Simulation summary

With r²SCAN+rVV10, we obtain for LaCF (space group C2/m) a net magnetic moment μ of 0.00 μ_B/atom.
Calculations on Zr3Co (space group Cmcm) with DFT-r2SCAN yield a net magnetic moment μ of 0.00 μ_B/atom.
Calculations on HfTa2B6 (space group P6/mmm) with DFT-r2SCAN yield a net magnetic moment μ of 0.00 μ_B/atom.
Calculations on BaThN2 (space group P63/mmc) with DFT-r2SCAN yield a net magnetic moment μ of 0.00 μ_B/atom.
With DFT-r2SCAN, we obtain for CaAuTl (space group Cmcm) a net magnetic moment μ of 0.00 μ_B/atom.
Calculations on Cu2Al2Se3S (space group C2) with r²SCAN+rVV10 yield a net magnetic moment μ of 0.00 μ_B/atom.
Calculations on SrInI3 (space group Cmcm) with r²SCAN+rVV10 yield a net magnetic moment μ of 0.00 μ_B/atom.
With r²SCAN+U+rVV10, we obtain for NiO (space group Fm-3m) a net magnetic moment μ of 0.00 μ_B/atom.
With DFT-r2SCAN, we obtain for double perovskite Sr2ScSbO6 (space group P2_1/c) a net magnetic moment μ of 0.00 μ_B/atom.
Calculations on NpCoPt (space group Imma) with DFT-r2SCAN yield a net magnetic moment μ of 0.97 μ_B/atom.
With DFT-r2SCAN, we obtain for GeSi7 (space group P1) a net magnetic moment μ of 0.00 μ_B/atom.
Calculations on ThBC (space group P4_122) with DFT-r2SCAN yield a net magnetic moment μ of 0.00 μ_B/atom.
Calculations on orthorhombic chromium(III) vanadate with r²SCAN+U yield a net magnetic moment μ of 0.00 μ_B/atom.
With r²SCANh, we obtain for actinium mononitride (AcN) (space group P6_3mc) a net magnetic moment μ of 0.00 μ_B/atom.
Calculations on ZrFe4As2 (space group Pnnm) with DFT-r2SCAN yield a net magnetic moment μ of 1.40 μ_B/atom.
Calculations on Mg4PtCu (space group I422) with DFT-r2SCAN yield a net magnetic moment μ of 0.00 μ_B/atom.